Within r2SCAN-D4//ωB97X-D3(BJ), the reactant complex of the gas-phase abstraction Ir(MeCp)(chd) + CH3 → Ir(cyclo[C(CH2)CHCHCHCH])(chd) + CH4 (doublet; chd: 1,3-cyclohexadiene) (remark: not checked against measurements) is found to have an enthalpy change from the free reactants at 298 K of -2.0 kJ/mol.
Within PW6B95-D3(BJ)//ωB97X-D3(BJ), the precursor complex for gas-phase conversion of HfCl4 and Si(NH2)3 into HfCl3 and SiCl(NH2)3 (doublet; second reactant: a molecular model of a K centre, which is a threefold Si with an unpaired electron; surface modeled: silicon nitride) (remark: not checked against measurements; strong spin-orbit coupling is left out) is found to have an enthalpy change from the free reactants at 298 K of -141.8 kJ/mol.
Within PW6B95-D3(BJ)//ωB97X-D3(BJ), an intermediate species in the formation of MoH(BH2O)Cl4 from MoOCl4 and BH3 by gas-phase addition (singlet state, old and new bonds both present) (remark: not checked against measurements) is found to have an enthalpy change from the free reactants at 298 K of -49.1 kJ/mol.
Within PBE0-D3(BJ)//ωB97X-D3(BJ), the reactant complex of the gas-phase oxidative addition Mo(CH2CHCH2)Cp(CO) + SiH2Cl2 → MoH(CH2CHCH2)(SiHCl2)Cp(CO) (spin-zero state) (remark: not checked against measurements) is found to have an enthalpy change from the free reactants at 298 K of -66.9 kJ/mol.
Within r2SCAN-D4//ωB97X-D3(BJ), the gas-phase adduct of IrF6 with CH3OH preceding protonolysis to Ir(CH3O)F5 and HF (on the quartet potential energy surface) (remark: not checked against measurements; strong spin-orbit coupling is left out) is found to have an enthalpy change from the free reactants at 298 K of 20.4 kJ/mol.
the product complex of the gas-phase silylation Pt(acac)2 + Si2H6 → Pt(SiH3)(acac) + SiH3OC(CH3)(CHC(CH3)(O)) (singlet; acac: acetylacetonate) was studied in ωB97M-V//ωB97X-D3(BJ) (remark: not checked against measurements), where its enthalpy change from the free reactants at 298 K equals -119.7 kJ/mol.
the reactant complex (RC) for the abstraction WCl5(g) + CH3(g) → WCl4(g) + CH3Cl(g) (triplet spin state) was studied in ωB97M-V//ωB97X-D3(BJ) (remark: not checked against measurements; strong spin-orbit coupling is left out), where its enthalpy change from the free reactants at 298 K equals -19.6 kJ/mol.
the product complex of the gas-phase reaction Si(CH3)2(N(CH3)2)2 + Si(CH3)(OSiH3)3 → Si(CH3)3(N(CH3)2) + Si(OSiH3)3(N(CH3)2) (singlet; second reactant: a molecular model of a methyl; surface modeled: a low-k organosilicate) was studied in PBE0-D3(BJ)//ωB97X-D3(BJ) (remark: not checked against measurements), where its enthalpy change from the free reactants at 298 K equals -22.4 kJ/mol.